Computed values

Experiment gives TaN (phase not stated) a bulk modulus of 288 GPa. r2SCAN meta-GGA gives TaN in P6_3/mmc, no. 194 an incompressibility of 359 GPa.
DFT-LDA gives AlAgK2Cl6 in Fm-3m, no. 225 ((001) in-plane biaxial strain of +1.6%) an electron effective mass of 0.30 m_0.